Compound & Case & Method & Remark & Result \\
\hline
(Sr, Ti)-codoped w-AlN with Sr on 8.33% and Ti on 8.33% of cation sites & stress-free, one Al$_{40}$Sr$_4$Ti$_4$N$_{48}$ SQS, homogeneous ferroelectric reversal along the path through the layered-hexagonal nonpolar reference & HSE06 on r2SCAN+rVV10 geometries & - & calculated band gap (at the transition state) 2.30 eV \\
5-layer stack of H-MoTe2 in AbA CaC AbA BcB CaC stacking & registry given bottom first, anions in caps & HSE06 on r2SCAN+rVV10 geometries & not checked against measurements & calculated band gap 1.29 eV \\
Pbcn-phase HfO$_2$ with Si and Ce substituting 3.12% and 3.12% of the cations, respectively & zero stress, one Hf$_{30}$SiCeO$_{64}$ special quasirandom structure (SQS) & HSE06 on r2SCAN+rVV10 geometries & not checked against measurements & calculated band gap (counting any defect levels) 4.25 eV \\
scandium-doped HfO$_2$ in the polar Pca2_1 phase, Sc on 6.25% of cation sites with compensating V_O on 1.56% of O sites & (111) thin film, in-plane biaxial strain +3%, one Hf$_{30}$Sc$_2$O$_{63}$ quasirandom supercell, homogeneous ferroelectric switching along the Pbcm path in which O²⁻ penetrates the cation planes & HSE06 on r2SCAN+rVV10 geometries & - & calculated band gap (at the transition state) 4.94 eV \\
bilayer of α-In2Se3-type Al2Te3 (fourfold side down) in AbBcA BaAcB stacking & registry given bottom first, anions in caps & r2SCAN+rVV10 & not checked against measurements; rough, as the gap is nearly or fully closed & calculated band gap 0.06 eV \\
(La, Nb):ZrO$_2$, antipolar orthorhombic Pbca, La/(all cations) = 6.25%, Nb/(all cations) = 6.25% & epitaxially strained to the (001) plane of the polar phase at -2% biaxial strain, in its own lowest-energy orientation, single Zr$_{28}$La$_2$Nb$_2$O$_{64}$ SQS & HSE06 on r2SCAN+rVV10 geometries & not checked against measurements & calculated band gap (counting any defect levels) 4.55 eV \\
monoclinic Hf$_{0.25}$Zr$_{0.75}$O$_2$ (P21/c) alloyed with Si at 3.12% of the metal sites & zero stress, one Zr$_{24}$Hf$_7$SiO$_{64}$ special quasirandom structure (SQS) & DFT-HSE06 & not checked against measurements & calculated band gap (counting any defect levels) 5.37 eV \\
Ca-doped layered hexagonal ZnS (8.33% of cation sites, layers held flat) & zero stress, one Zn$_{44}$Ca$_4$S$_{48}$ special quasirandom structure (SQS) & DFT-r2SCAN & the same calculation in HSE06 missed its lab check & calculated band gap (counting any defect levels) 2.10 eV \\
Pbcn-phase HfO$_2$ with Y and Nb substituting 6.25% and 6.25% of the cations, respectively & epitaxially strained to the (001) plane of the polar phase at -2% biaxial strain, in its own lowest-energy orientation, single Hf$_{28}$Y$_2$Nb$_2$O$_{64}$ SQS & HSE06 on r2SCAN+rVV10 geometries & not checked against measurements & calculated band gap (counting any defect levels) 5.20 eV \\
P21/c Hf$_{0.5}$Zr$_{0.5}$O$_2$ with C substituting on 1.56% of anion sites, charge-balanced by O vacancies at 1.56% site concentration & zero stress, one Hf$_{16}$Zr$_{16}$CO$_{62}$ special quasirandom structure (SQS) & DFT-HSE06 & not checked against measurements & calculated band gap (counting any defect levels) 3.69 eV \\
rock salt ZnO with Li on 25% of the cation sites and Al on 25% of the cation sites & stress-free, one quasi-random Zn24Li12Al12O48 cell & DFT (LDA) & the same calculation in HSE06 missed its lab check & calculated band gap (counting any defect levels) 2.45 eV \\
Pca2₁ HfO$_2$ with 6.25% Y on cation sites and 3.12% H on anion sites & unstressed, a single quasi-random Hf$_{30}$Y$_2$O$_{62}$H$_2$ supercell, uniform P reversal in which polar and spacer layers trade places & HSE06 on r2SCAN+rVV10 geometries & another path to the same state is lower & calculated band gap (at the transition state) 6.28 eV \\